Calculated properties

r2SCAN+rVV10 predicts that the reaction O-H* + O-Mg(C5H5)* → (O)2Mg* + CpH (later ligand exchange; following O-H* + MgCp2 → O-Mg(C5H5)* + CpH; the grafted Mg is bonded to one O and one OH of the surface) on α-cristobalite SiO2(101) with a single-silanol density of 4.9 nm⁻² (1.63 nm² surface cell) has a highest occupied level of the slab relative to the vacuum level before the reaction of -5.92 eV and an energy of the slab's lowest unoccupied state relative to the vacuum level before reaction of -1.74 eV.